Simulation summary

Task: estimate the HSE06 result for a vacancy–vacancy defect pair (V_O–V_O) in β-gallium oxide (C2/m) (lowest-energy structure taken separately for each charge) (remark: not checked against measurements).
Answer: change in formation energy at a hydrostatic volume change of -1.5% (charge +2, Fermi level at the valence band top) -6 meV, change in formation energy at a hydrostatic volume change of +1.5% (charge +2, Fermi level at the valence band top) -10 meV, change in formation energy at -2% biaxial strain in the (001) plane (charge +2, Fermi level at the valence band top) -203 meV, change in formation energy at +2% biaxial strain in the (001) plane (charge +2, Fermi level at the valence band top) 287 meV, change in formation energy at -1% strain under uniaxial stress along [100] (charge +2, Fermi level at the valence band top) 12 meV and change in formation energy at +1% strain under uniaxial stress along [100] (charge +2, Fermi level at the valence band top) -21 meV

Task: estimate the HSE06 result for Au on the Ga site in hexagonal gallium nitride (lowest-energy structure taken separately for each charge) (remark: a doubtful electronic state; not checked against measurements).
Answer: change in formation energy at a hydrostatic volume change of -1.5% (charge -1, Fermi level at the valence band top) 161 meV, change in formation energy at a hydrostatic volume change of +1.5% (charge -1, Fermi level at the valence band top) -158 meV, change in formation energy at +2% biaxial strain in the (001) plane (charge -1, Fermi level at the valence band top) -501 meV, change in formation energy at -1% strain under uniaxial stress along [100] in the most favourable orientation (charge -1, Fermi level at the valence band top) 13 meV and change in formation energy at +1% strain under uniaxial stress along [100] in the most favourable orientation (charge -1, Fermi level at the valence band top) -117 meV

Task: estimate the HSE06 result for substitutional Bi in diamond cubic silicon (Fd-3m) (lowest-energy structure taken separately for each charge).
Answer: change in formation energy at a hydrostatic volume change of -1.5% (charge 0) 123 meV and change in formation energy at a hydrostatic volume change of +1.5% (charge 0) -120 meV

Q: What does PBEsol give for Hf on the Al site in khatyrkite (copper dialuminide) (remark: not checked against measurements)?
A: The change in formation energy at a hydrostatic volume change of -1.5% is 50 meV, the change in formation energy at a hydrostatic volume change of +1.5% is -45 meV, the change in formation energy at -2% biaxial strain in the (001) plane is -2 meV, the change in formation energy at +2% biaxial strain in the (001) plane is -17 meV, the change in formation energy at -1% strain under uniaxial stress along [100] is -6 meV and the change in formation energy at +1% strain under uniaxial stress along [100] is -1 meV.

Task: estimate the HSE06 result for Sn on the Ge site in zinc blende SiGe (chemically ordered alloy, most stable configuration at every charge state) (remark: the same atoms are lower as another defect; not checked against measurements).
Answer: change in formation energy at a hydrostatic volume change of -1.5% (charge 0) 85 meV, change in formation energy at a hydrostatic volume change of +1.5% (charge 0) -82 meV, change in formation energy at -2% biaxial strain in the (001) plane (charge 0) 146 meV, change in formation energy at +2% biaxial strain in the (001) plane (charge 0) -141 meV, change in formation energy at -1% strain under uniaxial stress along [110] (charge 0) 35 meV and change in formation energy at +1% strain under uniaxial stress along [110] (charge 0) -34 meV

Q: What does HSE06 give for interstitial O next to interstitial O in β-Si3N4 (P63/m) (in its lowest form at each charge) (remark: not checked against measurements)?
A: The change in formation energy at a hydrostatic volume change of -1.5% (charge -2, Fermi level at the valence band top) is 274 meV, the change in formation energy at a hydrostatic volume change of +1.5% (charge -2, Fermi level at the valence band top) is -279 meV, the change in formation energy at -2% biaxial strain in the (001) plane (charge -2, Fermi level at the valence band top) is 558 meV, the change in formation energy at +2% biaxial strain in the (001) plane (charge -2, Fermi level at the valence band top) is -661 meV, the change in formation energy at -1% strain under uniaxial stress along [100] in the most favourable orientation (charge -2, Fermi level at the valence band top) is 10 meV and the change in formation energy at +1% strain under uniaxial stress along [100] in the most favourable orientation (charge -2, Fermi level at the valence band top) is -176 meV.

Q: What does HSE06 give for F on O's site next to N on O's site in cubic Y2O3 (Ia-3) (in its lowest form at each charge) (remark: the pair may not be bound; the supercell may bias an open shell's anisotropy; not checked against measurements)?
A: The change in formation energy at a hydrostatic volume change of -1.5% (charge +3, Fermi level at the valence band top) is 110 meV, the change in formation energy at a hydrostatic volume change of +1.5% (charge +3, Fermi level at the valence band top) is -116 meV, the change in formation energy at -2% biaxial strain in the (001) plane in the most favourable orientation (charge +3, Fermi level at the valence band top) is 6 meV, the change in formation energy at +2% biaxial strain in the (001) plane in the most favourable orientation (charge +3, Fermi level at the valence band top) is -123 meV, the change in formation energy at -1% strain under uniaxial stress along [110] in the most favourable orientation (charge +3, Fermi level at the valence band top) is -29 meV and the change in formation energy at +1% strain under uniaxial stress along [110] in the most favourable orientation (charge +3, Fermi level at the valence band top) is -44 meV.

Task: estimate the HSE06 result for a P interstitial in zinc blende gallium phosphide (F-43m) (lowest-energy structure taken separately for each charge) (remark: not checked against measurements).
Answer: change in formation energy at a hydrostatic volume change of -1.5% (charge +1, Fermi level at the valence band top) 192 meV, change in formation energy at a hydrostatic volume change of +1.5% (charge +1, Fermi level at the valence band top) -188 meV, change in formation energy at -2% biaxial strain in the (001) plane in the most favourable orientation (charge +1, Fermi level at the valence band top) 49 meV, change in formation energy at +2% biaxial strain in the (001) plane in the most favourable orientation (charge +1, Fermi level at the valence band top) -311 meV, change in formation energy at -1% strain under uniaxial stress along [110] in the most favourable orientation (charge +1, Fermi level at the valence band top) 34 meV and change in formation energy at +1% strain under uniaxial stress along [110] in the most favourable orientation (charge +1, Fermi level at the valence band top) -88 meV

Task: estimate the PBEsol result for Be on Ni's site in B2 NiAl (Pm-3m) (remark: not checked against measurements).
Answer: change in formation energy at a hydrostatic volume change of -1.5% -3 meV, change in formation energy at a hydrostatic volume change of +1.5% 0 meV, change in formation energy at -2% biaxial strain in the (001) plane -10 meV, change in formation energy at +2% biaxial strain in the (001) plane -9 meV, change in formation energy at -1% strain under uniaxial stress along [100] -2 meV and change in formation energy at +1% strain under uniaxial stress along [100] -1 meV

Q: What does HSE06 give for an In monovacancy in zinc blende indium phosphide (lowest-energy structure taken separately for each charge)?
A: The change in formation energy at a hydrostatic volume change of -1.5% (charge -2, Fermi level at the valence band top) is -116 meV, the change in formation energy at a hydrostatic volume change of +1.5% (charge -2, Fermi level at the valence band top) is 86 meV, the change in formation energy at -2% biaxial strain in the (001) plane in the most favourable orientation (charge -2, Fermi level at the valence band top) is -333 meV, the change in formation energy at +2% biaxial strain in the (001) plane in the most favourable orientation (charge -2, Fermi level at the valence band top) is -178 meV, the change in formation energy at -1% strain under uniaxial stress along [110] in the most favourable orientation (charge -2, Fermi level at the valence band top) is -154 meV and the change in formation energy at +1% strain under uniaxial stress along [110] in the most favourable orientation (charge -2, Fermi level at the valence band top) is -50 meV.

Q: What does PBEsol give for Ti on the Ta site in rock salt tantalum carbide (Fm-3m) (remark: not checked against measurements)?
A: The change in formation energy at a hydrostatic volume change of -1.5% is -61 meV, the change in formation energy at a hydrostatic volume change of +1.5% is 55 meV, the change in formation energy at -2% biaxial strain in the (001) plane is -169 meV, the change in formation energy at +2% biaxial strain in the (001) plane is 98 meV, the change in formation energy at -1% strain under uniaxial stress along [100] is -33 meV and the change in formation energy at +1% strain under uniaxial stress along [100] is 22 meV.

Q: What does HSE06 give for W at an interstitial site in 4H-silicon carbide (lowest-energy structure taken separately for each charge) (remark: not checked against measurements)?
A: The change in formation energy at a hydrostatic volume change of -1.5% (charge +2, Fermi level at the valence band top) is 340 meV, the change in formation energy at a hydrostatic volume change of +1.5% (charge +2, Fermi level at the valence band top) is -329 meV, the change in formation energy at -2% biaxial strain in the (001) plane (charge +2, Fermi level at the valence band top) is 953 meV, the change in formation energy at +2% biaxial strain in the (001) plane (charge +2, Fermi level at the valence band top) is -608 meV, the change in formation energy at -1% strain under uniaxial stress along [100] in the most favourable orientation (charge +2, Fermi level at the valence band top) is 272 meV and the change in formation energy at +1% strain under uniaxial stress along [100] in the most favourable orientation (charge +2, Fermi level at the valence band top) is -94 meV.